Ru2B3(10-10) (P63/mmc) contact on InGaSb2(100) (P-4m2) [zincblende (110)] | r²SCAN+rVV10 with HSE06 band edges (remark: this method failed a lab check: a barrier's change between two metals on one substrate) | barrier height Φ_Bn -0.222 eV | barrier height Φ_Bp 0.334 eV
Fm-3m Pt(100) on P4mm BaTiO3(100) | r²SCAN+rVV10 (remark: this method failed a lab check: work of separation) | work of interfacial separation 2.09 J m-2
Ni3Ge(100) (Pm-3m)/TiC(100) (Fm-3m) junction | r²SCAN+rVV10 | work of interfacial separation 4.02 J m-2 | minimum interfacial distance 2.02 Å | work function difference (Ni3Ge minus TiC) 0.522 eV
monolayer SnSe on Ga(010) | r²SCAN+rVV10 (remark: the sheet didn't stay whole) | unrelaxed work of separation W_sep 0.933 J m-2 | sheet-to-surface distance 2.56 Å | contact work function 4.76 eV | vacuum level with the sheet relative to that without it -0.657 eV
P42/mnm RuO2(100) on Fm-3m BaF2(111), fit 3 | r²SCAN+rVV10 with HSE06 band edges (remark: this method failed a lab check: a barrier's change between two metals on one substrate) | barrier height Φ_Bn 3.77 eV | barrier height Φ_Bp 5.07 eV
BaGeO3(001) (P212121)/Ba2ZrO4(001) (I4/mmm) junction | r²SCAN+rVV10 | work of interfacial separation 0.549 J m-2 | minimum interfacial distance 2.62 Å | interfacial dipole energy 0.384 eV
CuAlSe2(110) (I-42d)/CaS(100) (Fm-3m) heterojunction | r²SCAN+rVV10 with HSE06 band edges | ΔE_v (CuAlSe2 relative to CaS) 1.06 eV | ΔE_c (CuAlSe2 relative to CaS) -0.0215 eV
PtCoO2(01-12) (R-3m)/Nb2Se9(010) (P-1) junction | r²SCAN+rVV10 | minimum interfacial distance 2.31 Å | interfacial dipole energy -0.255 eV